Simulation summary

With r2SCAN, we obtain for bismuth-doped 4H-SiC (P6_3mc) with [Bi_Si] = 3.8×10²⁰ cm⁻³ (0.781% of that sublattice) (periodic array of neutral dopants, site beside 4 C (quasi-cubic), at the undoped r2SCAN lattice, site symmetry 3m) (remark: not checked against measurements; another form is close in energy, and other methods may prefer it) an interatomic distance from Bi averaged over its first nearest neighbors (1NN) of 2.194 Å, a shortest Bi nearest-neighbor distance of 2.190 Å, a longest bond length around Bi of 2.207 Å, a displacement of the Bi atom from its ideal lattice site of 0.02 Å, a M_tot per dopant of 0.75 Bohr magnetons and a ⟨d_NN⟩ of the replaced atom in the pure host of 1.885 Å.

Calculations on ZnO (P63mc) with Bi on 2.78% of the Zn sites (1.2×10²¹ cm⁻³) (periodic array of neutral dopants, at the undoped r2SCAN lattice, site symmetry 3m) with r2SCAN (remark: not checked against measurements) yield an interatomic distance from Bi averaged over its first nearest neighbors (1NN) of 2.213 Å, a shortest Bi nearest-neighbor distance of 2.198 Å, a longest bond length around Bi of 2.257 Å, a displacement of the Bi atom from its ideal lattice site of 0.04 Å and a ⟨d_NN⟩ of the replaced atom in the pure host of 1.973 Å.